First-principles data

C diffusion along the coincidence interface of Mo(110) with two sheets of graphene, graphene strained by -0.1% and -2.6% to fit a 16:22 surface-cell match at 6.2° rotation
functional: rev-vdW-DF2
remark: the same calculation in r2SCAN missed its lab check; an idealized interface; some host atoms leave their sites in the lowest form
energy penalty for interstitial occupancy by C relative to its most stable state there: 0.00 eV